{"compound": "tetragonal (P42/nmc) Hf0.5Zr0.5O2 with Al on 6.25% of the cation sites and Ta on 6.25% of the cation sites", "system": "clamped to the polar phase's (001) plane at 0% biaxial strain, in its own lowest orientation, one quasi-random Hf14Zr14Al2Ta2O64 cell", "method": "GGA-PBEsol", "remark": "the same calculation in r2SCAN+rVV10 missed its lab check; the tetragonal cell is distorted, and is tetragonal only on average", "one third of the trace of the static dielectric tensor at fixed strain": 33.1, "static permittivity normal to the film at fixed strain, with its fourfold axis in the film's plane": 39.2, "smallest principal component of the clamped static dielectric tensor": 19.3, "intermediate principal static κ at fixed strain": 38.3, "highest principal static k value at fixed strain": 41.8}
{"compound": "Ta(CH3O)5 + Al(CH3)3 → Ta(CH3O)4(CH3) + Al(CH3O)(CH3)2 (gas-phase ligand exchange)", "method": "PW6B95-D3(BJ)//ωB97X-D3(BJ)", "remark": "not checked against measurements", "ΔH_rxn at 298 K [kJ mol⁻¹]": -1.8}
{"compound": "perovskite-type KTaO3", "system": "(111) film at 0% biaxial strain, space group Pm-3m, pseudocubic axes a ≤ b ≤ c, single domain at 0 K and fixed strain", "method": "r2SCAN+rVV10 with PBEsol's Born charges and ε∞", "remark": "this method missed its lab check; the soft mode is very sensitive to the pseudopotentials", "smallest eigenvalue of the static dielectric tensor": 221, "intermediate principal static dielectric constant": 223, "static dielectric constant εs (largest principal component)": 223}
{"compound": "wurtzite AlN", "system": "Hf_{Al}-V_{Al} associate, charge 0, spin 1, about Cs symmetry, nucleus: N with 3 Al at 1.87 to 1.89 Å, with the most spin, mean of 2 alike", "method": "DD-PBE0 on HSE06 geometries", "isotropic part of the nitrogen-14 hyperfine tensor [MHz]": 14.1, "nitrogen-14 anisotropic hyperfine parameter (A∥ − a)/2 [MHz]": 18.9, "¹⁴N nuclear quadrupole coupling constant [MHz]": 5.58, "∫(ρ↑ − ρ↓) dV over the atom's Voronoi cell [electrons]": 0.840}
{"compound": "amorphous HfO2 with 6.7 OH per nm²", "system": "band of the Hf-O stretch of O bonded to two Hf (mixed with the Hf-O stretch of OH bonded to two Hf; one mode per cell) at the reacting site before the step O-H* + O-HfCl3* → (O)2HfCl2* + HCl (earlier: HfCl4 binds at O-H and loses Cl as HCl), 1.2 nm² cell", "method": "rev-vdW-DF2", "remark": "one small patch, and a learned potential made the glass", "bond length averaged over the stretching bonds [angstrom]": 2.017}
{"compound": "(100) silicon with a 2×1 dimer reconstruction and every dimer atom singly Cl-terminated", "system": "etch step ClF(g) → Cl (on the site's neighbour Si and a further Si) + F (on the site's own Si), with the surface's Si-Si parted, and Si-Cl formed (the first reaction of ClF near the Si-Si dimer bond of (*Si)2(*SiCl)SiCl), 1.18 nm² surface cell", "method": "RPBE//r2SCAN+rVV10", "remark": "not checked against measurements", "E_ads of the reactant (negative if bound) [eV]": 0.10}
{"compound": "amorphous In-Ga-Zn oxide (In:Ga:Zn = 1:1:2)", "system": "O atom (bonded to 2 Ga and 1 Zn; 2.51 Å from the defect) at interstitial H (charge -1; as H on metal; nearest metals Zn at 1.7 Å, Ga at 1.7 Å, Zn at 2.6 Å, Ga at 3.2 Å and In at 3.3 Å)", "method": "r²SCAN", "remark": "such values missed their lab check; a learned potential made the glass; usually not the lowest form at this charge; includes a lasting rearrangement of the glass", "¹⁷O C_Q [MHz]": 5.39, "EFG tensor asymmetry": 0.38}
{"compound": "ScAl3", "space_group": "Pm-3m", "system": "Cu3Au-type structure, (111) biaxial tension, in-plane strains equal, out-of-plane direction relaxed", "method": "r²SCAN", "remark": "past the first instability in r2SCAN", "normal stress σ along the in-plane [1-10] direction at the highest point of the stress-strain curve (σ > 0 in tension) [GPa]": 14.4, "normal stress σ acting in the plane at 90° to [1-10], at the highest point of the stress-strain curve (σ > 0 in tension) [GPa]": 14.4, "smallest aluminum–scandium separation at maximum stress between atoms that were neighbours at zero strain [angstrom]": 2.95, "maximum Al–Sc bond length at peak stress (bonds as defined in the unstrained crystal) [angstrom]": 3.46, "shortest interatomic distance d(Al–Al) at the highest stress for pairs that were neighbours before straining [angstrom]": 2.95, "length of the longest original Al–Al bond at the stress maximum [angstrom]": 3.46}